Formula, Method, Interface energy [J/m2]
Nb/BeTe(001) stack, r2SCAN meta-GGA, 0.76